r2SCAN predicts that orthorhombic ordered Hg$_{0.2}$Zn$_{0.8}$Se$_{0.8}$S$_{0.2}$ (Imm2) has a volume of 23.3 Å^3/atom.
optB86b-vdW gives rhombohedral In$_3$Se$_4$ (R$\bar{3}$m) a formation energy per atom of -0.51 eV atom⁻¹.
a hydrogen-like model (on r²SCAN+rVV10's band mass) gives hydrogen in an interstitial position in tetragonal SnIn$_2$MgAs$_4$ (I$\bar{4}$2m) (remark: a hydrogen-like estimate) a trap depth of the deepest defect level, relative to the nearest band edge of 0.01 eV and a donor ionization energy ΔE$_D$ from the conduction band edge of 0.01 eV.
the study of a defect (r²SCAN, against HSE06's band edges) gives interstitial Co in ZrMoO5 (C2/c) a defect formation energy E$_f$ (E$_F$ at midgap, most favorable chemical potentials) of -0.79 eV and a midgap interstitial formation energy E$_{form}$ relative to the elemental phase of -1.85 eV.
r2SCAN gives the (021) surface of Pb16Zn4Ti4Nb7AsO48 (Cm) a surface energy γ of 0.78 J m-2.
r²SCAN+rVV10 predicts that hexagonal Ga$_3$Zr$_{10}$Sb$_3$ (P$\bar{6}$2m) has a relative area of the {0001} form in the equilibrium morphology of 4.5 %.
r2SCAN gives the (100) surface of monoclinic MoLu$_2$O$_6$ (C2/c) (on: anion) an energy of adsorption E$_{ad}$ of H bound to an anion of 0.08 eV.
HSE06 predicts that melilite-type Be$_2$Nd$_2$GeO$_7$ (remark: 4f levels left out) has a calculated smallest direct gap of 6.18 eV and a calculated electronic band gap E$_g$ with SOC included of 6.16 eV.
r²SCAN+rVV10 gives hexagonal ordered Sc$_{1.5}$Ga$_{0.5}$N (P6$_3$/mmc) a bulk elastic modulus of 141 GPa.
r2SCAN gives cubic Ga$_4$SiS$_4$ (Pa$\bar{3}$) a modulus of elasticity in shear of 34 GPa and a Young's modulus of 82 GPa.
r2SCAN gives TiReB (P-62m) a net magnetization of 0.00 μ_B/atom.
r2SCAN gives the (118) surface of orthorhombic Pt$_3$MoSi$_4$ (Pnma) an E$_{vac}$ − E$_F$ of 4.89 eV.
r2SCAN gives Y2MgTe4 (Fd-3m) a crystallographic density D$_x$ of 4.80 g/cm3, a formation energy with respect to competing phases of 10 meV per atom and a cohesive energy E$_c$ of 4.23 eV atom⁻¹.
r²SCAN+rVV10 predicts that rhombohedral Sr$_2$NBr (R$\bar{3}$m) has a net magnetization of 0.00 μ_B/atom.
r2SCAN gives orthorhombic SnIn$_2$ZnN$_4$ (Pmn2$_1$) a crystallographic density D$_x$ of 6.71 g/cm3, a formation energy with respect to competing phases of 6 meV per atom and a cohesive energy E$_c$ of 3.66 eV atom⁻¹.
r2SCAN predicts that orthorhombic ZrSbSe (Immm) has a bulk elastic modulus of 82 GPa.
derived from HSE06, and from the study of a defect (r²SCAN, against HSE06's band edges, with one trapped carrier's self-interaction removed), and from the study of a defect (r²SCAN, against HSE06's band edges) predicts that hydrogen in an interstitial position in monoclinic In$_2$Si$_2$O$_7$ (C2/m) has a defect formation energy of hydrogen in the +1 charge state at the hydrogen donor transition level of 2.23 eV.
r2SCAN predicts that trigonal Pd$_2$Rh (P$\bar{3}$m1) has a net magnetization of 0.68 μ_B/atom.
r2SCAN predicts that the (211) surface of La9In4 (I4/m) has a surface energy γ of 0.85 J m-2.
DD-RSH-CAM with spin-orbit coupling predicts that SrHgS2 (R-3m) has a calculated DD-RSH-CAM minimum direct gap minus fundamental gap of 0.64 eV.
r2SCAN gives TbY2Pd (Pnma) a crystallographic density D$_x$ of 6.53 g/cm3, a formation energy with respect to competing phases of 2 meV per atom and a D(E$_F$) of 0.92 per eV per atom.
RPBE predicts that tetragonal CuZr$_4$Ge (I422) has a RPBE adsorption energy of CO of -2.726 eV.
r²SCANh predicts that trigonal Ti$_8$PbCa$_7$Te$_8$O$_{48}$ (P312) has a volume of 12.9 Å^3/atom.
RPBE gives the (10$\bar{1}$0) surface of hexagonal Ni$_{12}$La$_2$P$_7$ (P$\bar{6}$) a hydrogen adsorption energy calculated with the RPBE functional of -0.51 eV, a sulfur adsorption energy calculated with the RPBE functional of -1.74 eV and a difference in energy of adsorption (H minus S) at the GGA-RPBE level of 1.23 eV.
r²SCAN+rVV10 gives monoclinic NiY$_5$S$_4$ (C2/m) a net magnetization of 0.00 μ_B/atom.
r2SCAN predicts that orthorhombic CoW$_2$B$_2$ (Immm) has a modulus of elasticity in shear of 228 GPa and a Young's modulus of 564 GPa.
a learned potential, on slabs that it relaxed and DFT didn't predicts that monoclinic Re$_2$Y$_5$O$_{12}$ (C2/m) has an area-weighted surface energy of the Wulff shape (MLIP-relaxed slabs, no DFT relaxation) of 1.403 J m-2, a relative area of the predominant {hkl} family on the equilibrium crystal shape (ECS), from MLIP-optimized slabs without DFT reoptimization of 47 %, an equilibrium crystal shape (ECS) flatness (slabs relaxed by ML potential, not DFT) of 1.17, an equilibrium morphology elongation (slabs optimised with an ML potential, not with DFT) of 1.2 and a Wulff shape sphericity (MLIP-relaxed slabs, no DFT relaxation) of 0.90.
r2SCAN gives CaLa2Rh4Ge3 (P-4m2) a bulk elastic modulus of 113 GPa.
the study of adsorption in HSE06+D4 (starting from r²SCAN+rVV10's structures) predicts that the (11$\bar{2}$0) surface of rhombohedral BiErTe$_3$ (R3m) has a ΔE$_{ads}$(CO) at the HSE06-D4 level of -0.75 eV.
r2SCAN gives tetragonal ZnCoSc$_2$ (P4/mmm) a mean energy for a set of vacant lattice sites of 1.52 eV.
r2SCAN predicts that monoclinic Ga$_2$Y$_4$O (P2$_1$/m) has an equilibrium crystal shape (ECS) elongation of 1.07, a degree of flatness of the equilibrium particle shape of 1.02, a proportion of the equilibrium particle surface occupied by the dominant facet type of 19 %, a weighted surface energy γ̄ (Wulff shape) of 1.078 J m-2, an energy of formation for a particle 5 nanometres in size of -1.119 eV atom⁻¹ and a Wulff crystal sphericity of 0.94.
r2SCAN predicts that cubic Ni$_3$Sc (Pm$\bar{3}$m) has a volume of 12.4 Å^3/atom.